compound & system & functional & remark & result \\
\hline
InAlP2 (P-4m2) with Cd on 3.12% of the In sites (3.4×10²⁰ cm⁻³) & ordered alloy, periodic array of neutral dopants, at the undoped r2SCAN lattice, no spin-orbit coupling & TASK on r2SCAN geometries & not checked against measurements; the mass is rough, as the band is strongly mixed & Fermi velocity relative to that of the undoped band, corrected for supercell zone folding 0.94 \\
2H-MoSe2 (P63/mmc) with S on 1% of the Se sites (3.2×10²⁰ cm⁻³) & bulk layered crystal, periodic array of neutral dopants, at the undoped r2SCAN+rVV10 lattice, no spin-orbit coupling & TASK on r2SCAN+rVV10 geometries & not checked against measurements & conduction electron group velocity as a fraction of the undoped band's at the filling level for one electron per dopant atom, corrected for folding by the dopant superlattice 0.99; Bloch spectral weight of the unfolded CB where E$_F$ would lie if each dopant donated one electron 99 %; S character of the conduction band at the Fermi level corresponding to one electron per dopant 0.2 %; percentage contribution of the replaced atom to the undoped conduction band, at the level it would fill to if each dopant gave one electron 0.2 % \\
In2O3 (Ia-3) with Se on 4.17% of the O sites (1.9×10²¹ cm⁻³) & periodic array of neutral dopants, at the undoped r2SCAN lattice, no spin-orbit coupling & HSE06 on r2SCAN geometries & not checked against measurements & conduction electron group velocity as a fraction of the undoped band's at the filling level for one electron per dopant atom, corrected for folding by the dopant superlattice 0.99; Bloch spectral weight of the unfolded CB where E$_F$ would lie if each dopant donated one electron 93 %; Se character of the conduction band at the Fermi level corresponding to one electron per dopant 3.3 %; percentage contribution of the replaced atom to the undoped conduction band, at the level it would fill to if each dopant gave one electron 2.0 % \\
MgZnO$_2$:Mo (Pmc2₁, No. 26) with Mo substituting for 3.12% of the Mg (6.6×10²⁰ cm⁻³) & ordered alloy, periodic array of neutral dopants, at the undoped r2SCAN lattice, site symmetry 1, no spin-orbit coupling & r2SCAN & not checked against measurements; another form is close in energy, and other methods may prefer it & Fermi velocity relative to that of the undoped band, corrected for supercell zone folding 0.95; unfolded spectral weight at the Fermi level 94 %; relative Mo weight in the band's Fermi-surface states 4.8 %; replaced-atom character of the undoped band at the Fermi surface 0.3 % \\
heavily doped InGaZnO$_4$ (R3m) in which 1.4×10²¹ boron atoms per cm³ replace 11.1% of the gallium atoms & crystalline, Ga and Zn in distinct layers, ordered neutral dopants, lattice constants fixed at pristine r2SCAN values, dopant site symmetry m, SOC neglected & r2SCAN & not checked against measurements; another form is close in energy, and other methods may prefer it & conduction electron group velocity as a fraction of the undoped band's at the filling level for one electron per dopant atom, corrected for folding by the dopant superlattice 0.97; Bloch spectral weight of the unfolded CB where E$_F$ would lie if each dopant donated one electron 88 %; B character of the conduction band at the Fermi level corresponding to one electron per dopant 0.8 %; percentage contribution of the replaced atom to the undoped conduction band, at the level it would fill to if each dopant gave one electron 1.8 % \\
InAs (F-43m) with Sb on 1.56% of the As sites (2.8×10²⁰ cm⁻³) & periodic array of neutral dopants, at the undoped r2SCAN+rVV10 lattice, no spin-orbit coupling & r2SCAN & not checked against measurements & conduction electron group velocity as a fraction of the undoped band's at the filling level for one electron per dopant atom, corrected for folding by the dopant superlattice 1; Bloch spectral weight of the unfolded CB where E$_F$ would lie if each dopant donated one electron 99 %; Sb character of the conduction band at the Fermi level corresponding to one electron per dopant 0.5 %; percentage contribution of the replaced atom to the undoped conduction band, at the level it would fill to if each dopant gave one electron 0.6 % \\
Tl-doped GaAs (F-43m, 3.4×10²⁰ cm⁻³, 1.56% of Ga sites substituted) & neutral dopants in a periodic supercell, undoped r2SCAN lattice parameters, without SOC & TASK on r2SCAN geometries & not checked against measurements & conduction electron group velocity as a fraction of the undoped band's at the filling level for one electron per dopant atom, corrected for folding by the dopant superlattice 0.99; Bloch spectral weight of the unfolded CB where E$_F$ would lie if each dopant donated one electron 98 %; Tl character of the conduction band at the Fermi level corresponding to one electron per dopant 3.9 %; percentage contribution of the replaced atom to the undoped conduction band, at the level it would fill to if each dopant gave one electron 1.0 % \\
cadmium-doped GaAlAs$_2$ (P-4m2) containing 3.4×10²⁰ cm⁻³ of substitutional Cd_Al (3.12% of that sublattice) & atomically ordered alloy, neutral dopants on a regular lattice, r2SCAN cell of the dopant-free crystal, SOC off & LAK on r2SCAN geometries & not checked against measurements & Fermi velocity relative to that of the undoped band, corrected for supercell zone folding 0.86; unfolded spectral weight at the Fermi level 71 %; relative Cd weight in the band's Fermi-surface states 5.1 %; replaced-atom character of the undoped band at the Fermi surface 0.3 % \\
carbon-doped GaAlAs$_2$ (P-4m2) containing 3.4×10²⁰ cm⁻³ of substitutional C_As (1.56% of that sublattice) & atomically ordered alloy, neutral dopants on a regular lattice, r2SCAN cell of the dopant-free crystal, SOC off & TASK on r2SCAN geometries & not checked against measurements & Fermi velocity relative to that of the undoped band, corrected for supercell zone folding 0.98; unfolded spectral weight at the Fermi level 98 %; relative C weight in the band's Fermi-surface states 0.9 %; replaced-atom character of the undoped band at the Fermi surface 1.2 % \\
zinc-doped InAlP$_2$ (P-4m2) containing 3.4×10²⁰ cm⁻³ of substitutional Zn_Al (3.12% of that sublattice) & atomically ordered alloy, neutral dopants on a regular lattice, r2SCAN cell of the dopant-free crystal, SOC off & TASK on r2SCAN geometries & not checked against measurements & Fermi velocity relative to that of the undoped band, corrected for supercell zone folding 0.99; unfolded spectral weight at the Fermi level 84 %; relative Zn weight in the band's Fermi-surface states 2.1 %; replaced-atom character of the undoped band at the Fermi surface 0.2 % \\
Se-doped AlAs (F-43m, 3.4×10²⁰ cm⁻³, 1.56% of As sites substituted) & neutral dopants in a periodic supercell, undoped r2SCAN lattice parameters, without SOC & HSE06 on r2SCAN geometries & not checked against measurements & Fermi velocity relative to that of the undoped band, corrected for supercell zone folding 1.01; unfolded spectral weight at the Fermi level 96 %; relative Se weight in the band's Fermi-surface states 2.0 %; replaced-atom character of the undoped band at the Fermi surface 0.6 % \\
P-substituted GaN (P63mc, N-site dopant fraction 6.25%, dopant concentration 2.7×10²¹ cm⁻³) & neutral dopants in a periodic supercell, undoped r2SCAN lattice parameters, without SOC & TASK on r2SCAN geometries & not checked against measurements & conduction electron group velocity as a fraction of the undoped band's at the filling level for one electron per dopant atom, corrected for folding by the dopant superlattice 1; Bloch spectral weight of the unfolded CB where E$_F$ would lie if each dopant donated one electron 79 %; P character of the conduction band at the Fermi level corresponding to one electron per dopant 0.8 %; percentage contribution of the replaced atom to the undoped conduction band, at the level it would fill to if each dopant gave one electron 4.0 % \\
CdTe (F-43m) with Br on 3.12% of the Te sites (4.5×10²⁰ cm⁻³) & periodic array of neutral dopants, at the undoped r2SCAN+rVV10 lattice, no spin-orbit coupling & LAK on r2SCAN geometries & not checked against measurements & Fermi velocity relative to that of the undoped band, corrected for supercell zone folding 0.96; unfolded spectral weight at the Fermi level 81 %; relative Br weight in the band's Fermi-surface states 3.0 %; replaced-atom character of the undoped band at the Fermi surface 1.7 % \\
MgZnO2 (Pmc21) with Ta on 6.25% of the Zn sites (1.3×10²¹ cm⁻³) & ordered alloy, periodic array of neutral dopants, at the undoped r2SCAN lattice, site symmetry m, no spin-orbit coupling & r2SCAN & not checked against measurements; another form is close in energy, and other methods may prefer it; its carriers are neither clearly free nor bound & conduction electron group velocity as a fraction of the undoped band's at the filling level for one electron per dopant atom, corrected for folding by the dopant superlattice 0.80; Bloch spectral weight of the unfolded CB where E$_F$ would lie if each dopant donated one electron 63 %; Ta character of the conduction band at the Fermi level corresponding to one electron per dopant 15 %; percentage contribution of the replaced atom to the undoped conduction band, at the level it would fill to if each dopant gave one electron 1.9 % \\
Sn-substituted InN (P63mc, In-site dopant fraction 6.25%, dopant concentration 2.0×10²¹ cm⁻³) & neutral dopants in a periodic supercell, undoped r2SCAN lattice parameters, without SOC & TASK on r2SCAN geometries & not checked against measurements & Fermi velocity relative to that of the undoped band, corrected for supercell zone folding 1; unfolded spectral weight at the Fermi level 95 %; relative Sn weight in the band's Fermi-surface states 4.6 %; replaced-atom character of the undoped band at the Fermi surface 2.4 % \\
Ge (Fd-3m) doped with 1.56 at.% substitutional Mg (6.8×10²⁰ cm⁻³) & neutral dopants on a regular lattice, r2SCAN cell of the dopant-free crystal, SOC off, L valley used for the CBM & TASK on r2SCAN geometries & not checked against measurements; the band is ill-defined at some k-points; the mass is rough, as the band is strongly mixed & Fermi velocity relative to that of the undoped band, corrected for supercell zone folding 0.86 \\
heavily doped InGaZnO$_4$ (R3m) in which 1.4×10²¹ lanthanum atoms per cm³ replace 11.1% of the gallium atoms & Ga and Zn ordered into separate layers, periodic impurities in the neutral charge state, lattice vectors from r2SCAN before doping, SOC off & HSE06 on r2SCAN geometries & not checked against measurements & conduction electron group velocity as a fraction of the undoped band's at the filling level for one electron per dopant atom, corrected for folding by the dopant superlattice 1; Bloch spectral weight of the unfolded CB where E$_F$ would lie if each dopant donated one electron 91 %; La character of the conduction band at the Fermi level corresponding to one electron per dopant 1.3 %; percentage contribution of the replaced atom to the undoped conduction band, at the level it would fill to if each dopant gave one electron 1.8 % \\
Se-doped AlP (F-43m, 7.6×10²⁰ cm⁻³, 3.12% of P sites substituted) & neutral dopants in a periodic supercell, undoped r2SCAN lattice parameters, without SOC & HSE06 on r2SCAN geometries & not checked against measurements & Fermi velocity relative to that of the undoped band, corrected for supercell zone folding 1.03; unfolded spectral weight at the Fermi level 90 %; relative Se weight in the band's Fermi-surface states 3.0 %; replaced-atom character of the undoped band at the Fermi surface 1.4 % \\
cubic BN (F-43m) doped with O on 6.25% of the N sites (5.3×10²¹ cm⁻³) & neutral dopants in a periodic supercell, undoped r2SCAN lattice parameters, without SOC & r2SCAN & not checked against measurements; the mass is rough, as the band is strongly mixed & Fermi velocity relative to that of the undoped band, corrected for supercell zone folding 0.99 \\
Ge-doped AlAs (F-43m, 6.8×10²⁰ cm⁻³, 3.12% of As sites substituted) & neutral dopants in a periodic supercell, undoped r2SCAN lattice parameters, without SOC & TASK on r2SCAN geometries & not checked against measurements; the mass is rough, as the band is strongly mixed & Fermi velocity relative to that of the undoped band, corrected for supercell zone folding 0.99 \\
Ge-doped InSb (F-43m, 9.0×10²⁰ cm⁻³, 6.25% of Sb sites substituted) & periodically repeated neutral impurity, at the pure host's r2SCAN+rVV10 lattice constants, SOC not included & r2SCAN & not checked against measurements & Fermi velocity relative to that of the undoped band, corrected for supercell zone folding 1.01; unfolded spectral weight at the Fermi level 94 %; relative Ge weight in the band's Fermi-surface states 5.7 %; replaced-atom character of the undoped band at the Fermi surface 4.9 % \\
BP (F-43m) with Si on 3.12% of the P sites (1.3×10²¹ cm⁻³) & periodic array of neutral dopants, at the undoped r2SCAN lattice, no spin-orbit coupling & LAK on r2SCAN geometries & not checked against measurements & Fermi velocity relative to that of the undoped band, corrected for supercell zone folding 0.96; unfolded spectral weight at the Fermi level 89 %; relative Si weight in the band's Fermi-surface states 4.8 %; replaced-atom character of the undoped band at the Fermi surface 1.8 % \\